Calculated properties

compound	space group	system	functional	remark	result
As2 Cd1 Ge1 K1 (100) surface	P-1	outermost layer K, subsurface K and 2 As	r2SCAN+rVV10	-	surface energy 0.37 J/m²
Sr6BiAl(BO3)6	R-3	(3-2-12) surface, ending in half a plane of O over O, half a plane of O and O, from the bulk band edges	hybrid DFT (HSE06)	-	valence band maximum below the vacuum level 6.50 eV
LaRhO3	Pnma	C on O's site, site 4c at 0.48 0.25 0.6	r2SCAN with HSE06 band edges	further charges may be stable	number of unpaired electrons in the +1 charge state 1; number of unpaired electrons in the 0 charge state 0.00
S1 Se1 Si1	P21/c	Al dopant on a Si site	r2SCAN+rVV10 with HSE06 band edges	-	number of unpaired electrons in the +1 charge state 0.00; number of unpaired electrons in the 0 charge state 1; number of unpaired electrons in the -1 charge state 0.00